DFT results

W<sub>2</sub>MoCo<sub>3</sub> (space group No. 25) by AM05 => density of states N(E) averaged over approximately E<sub>F</sub> ± 0.2 eV 1.159 states/eV per atom
Pb<sub>6</sub>Se<sub>5</sub>(010) (space group No. 12), slab thickness = 12.6 Å by HISS (remark: doubtful: this k-mesh is coarse for a metal) => ionization potential 4.55 eV
Ti<sub>4</sub>Pd<sub>2</sub>SiGe<sub>3</sub> (space group No. 38) by DFT (LDA) => E<sub>f</sub> -0.73 eV/atom
In<sub>4</sub>AsSb<sub>3</sub> (space group No. 6), neutral antisite Sb on the In sublattice (SbIn) (site 1 of 4), 32-atom cell, chemical potentials of the pure elements by DFT (r2SCAN) (remark: doubtful) => formation energy E<sub>f</sub> 1.61 eV
EuRhSi<sub>3</sub> (space group No. 107), neutral Si monovacancy (VSi) (4-fold site), cell size N<sub>atoms</sub> = 25 by HSE12 => density of states N(E) averaged over approximately E<sub>F</sub> ± 0.4 eV 0.303 states/eV per atom, spin polarization near the Fermi level 6.23 %, total magnetic moment per cell 34.76 μ_B, largest single-site spin moment (m<sub>max</sub>) 6.896 μ_B
Y2Cu2Ga (space group C2/c) by MACE-MPA-0 (machine-learned potential) (remark: without LO-TO splitting) => ω<sub>max</sub>(Γ) 181 cm-1
Ni<sub>7</sub>Ge<sub>2</sub>Si (space group No. 139) by DFT-PBEsol => stiffness matrix element C33 229.1 GPa, stiffness matrix element C44 94.57 GPa, ν<sub>H</sub> 0.344, longitudinal sound velocity v<sub>l</sub> (polycrystalline) 5.853 km s⁻¹, transverse wave speed c<sub>T</sub> in a polycrystalline solid 2.855 km s⁻¹, Debye temperature (elastic) 417.6 K
Zn<sub>3</sub>S<sub>2</sub>Se (space group No. 115), Te substituting for Se (TeSe), substituted fraction x = 1/8 by DFT-PBEsol => calculated largest E<sub>g</sub> near the Fermi energy 1.436 eV, calculated E<sub>gap</sub> (HOMO-LUMO) 1.436 eV